Computed values

We ran TASK on r2SCAN geometries on heavily silicon-doped GaAlAs2 (P-4m2) with 12.5% aluminum-site substitution (1.4×10²¹ cm⁻³) (periodically doped ordered alloy, neutral impurities, r2SCAN cell parameters from before doping, excluding SOC) (remark: not checked against measurements) and found that its Γ-valley energy relative to the conduction band minimum in the undoped host is 0.159 eV, its dopant-induced change in the offset of the zone-center conduction valley from the band edge is -0.013 eV, its energy of the conduction-band valley at fractional position 0.94 along the Γ→M line relative to the conduction-band minimum, undoped host is 0.352 eV and its shift on doping of the conduction valley located 0.94 of the way from Γ to M relative to the conduction band minimum is -0.024 eV.

We ran TASK on r2SCAN geometries on Be-doped GaAlAs2 (P-4m2, 6.25% of Al sites substituted, 6.8×10²⁰ cm⁻³) (periodically doped ordered alloy, neutral impurities, r2SCAN cell parameters from before doping, excluding SOC) (remark: not checked against measurements) and found that its Γ-valley energy relative to the conduction band minimum in the undoped host is 0.160 eV, its dopant-induced change in the offset of the zone-center conduction valley from the band edge is 0.007 eV, its energy of the conduction-band valley at fractional position 0.94 along the Γ→M line relative to the conduction-band minimum, undoped host is 0.352 eV and its shift on doping of the conduction valley located 0.94 of the way from Γ to M relative to the conduction band minimum is 0.014 eV.